Q: What does r2SCAN give for Si on In's site next to a vacancy of P in zinc-blende InP (space group F-43m) (charge 0) (remark: the vacancy's electrons may be shared out unevenly)?
A: The ⟨q_Bader⟩ over 2 In atoms at 2.8 Å from the defect centre is 0.60 e, the Q_P (Bader, single atom at r = 3.0 Å from the defect centre) is -0.97 e, the ⟨q_Bader⟩ over 2 P atoms at 3.1 Å from the defect centre is -0.97 e, the Q_In (Bader, single atom at r = 3.4 Å from the defect centre) is 0.75 e, the ⟨q_Bader⟩ over 2 P atoms at 4.1 Å from the defect centre is -0.81 e and the ⟨q_Bader⟩ over 2 In atoms at 4.2 Å from the defect centre is 0.82 e.

Task: estimate the r2SCAN result for vacancy-mediated indium diffusion in dinickel silicide (space group No. 62) (Ni-substitutional, in a pair with V_Ni, axes chosen so that c > a > b).
Answer: Bader charge on In in the most stable configuration 0.68 e, magnetic moment of In in the lowest-energy state 0 μ_B, relaxation volume in the lowest-energy state 6.3 Å³, closest In-Ni contact in the lowest-energy structure 2.56 Å and closest In-Si contact in the lowest-energy structure 2.63 Å

Q: What does r2SCAN give for Te on As's site next to a vacancy of As in CuAu-I ordered InGaAs2 (space group P-4m2) (In and Ga in alternate (001) planes (the real alloy is mostly random), charge 0)?
A: The Q_In (Bader, single atom at r = 1.1 Å from the defect centre) is 0.43 e, the ⟨q_Bader⟩ over 2 As atoms at 2.9 Å from the defect centre is -0.68 e, the Q_In (Bader, single atom at r = 2.9 Å from the defect centre) is 0.48 e, the Q_Ga (Bader, single atom at r = 3.7 Å from the defect centre) is 0.42 e, the Q_Ga (Bader, single atom at r = 3.8 Å from the defect centre) is 0.58 e and the Q_In (Bader, single atom at r = 4.0 Å from the defect centre) is 0.70 e.

Q: What does r²SCAN on r²SCAN+rVV10 geometries give for an In atom (bonded to 3 C, and to O of the surface) of intact adsorbed InMe3 on clean m-ZrO2(-111) (areal coverage of 0.75 per square nanometer)?
A: The net Bader charge of the indium atom in the ground state is 1.34 e, the net Bader charge of the core-ionized indium atom, core-hole charge included is 1.71 e and the screening electrons gained by the adsorbate with the core hole (Bader count, which overstates charge transfer) is 0.18.